formula & case & theory & remark & in-plane stress along the cell's 5.07 Å edge (of the equally strained bulk crystal, positive if tensile) [GPa] & in-plane stress perpendicular to the cell's 5.07 Å edge (of the equally strained bulk crystal, positive if tensile) [GPa] & in-plane shear stress magnitude along the cell's 5.07 Å edge (of the equally strained bulk crystal) [GPa] \\
\hline
freestanding (011)-oriented HfO₂ thin film 8 cation layers thick, cut from the ferroelectric orthorhombic Pca2_1 phase & polar axis along c, under -3% biaxial strain, clean surfaces & r2SCAN+rVV10 & not checked against measurements & -14.53 & -12.15 & 0.01 \\